DFT results

Within r²SCAN, Mg3Nb6O11 (space group P-3m1) is found to have a modulus of elasticity in shear of 95.2 GPa, an elastic modulus (E) of 246 GPa, a Poisson coefficient of 0.29, a calculated density of 5.66 g/cm^3, a K of 197 GPa and a universal anisotropy index (5G_V/GR + KV/KR − 6) of 0.09.

Within r2SCAN+rVV10, CsNaAsH (space group P3m1) is found to have a mean atomic volume of 28.4 Å³ per atom.

La4Pd10In21 (space group C2/m) was studied in r²SCAN, where its PDOS(EF) of lanthanum 5d orbitals per eV per atom of La equals 0.53, its PDOS(EF) of lanthanum 4f orbitals per eV per atom of La equals 0.076, its PDOS(EF) of palladium 4d orbitals per eV per atom of Pd equals 0.16, its PDOS(EF) of indium 5s orbitals per eV per atom of In equals 0.052 and its PDOS(EF) of indium 5p orbitals per eV per atom of In equals 0.25.

Within r²SCAN, Sc2Au4ZnAl (space group R-3m) is found to have a wavelength of the reflectance dip of 460 nm and a reflectance R(λ_dip) of 37 %.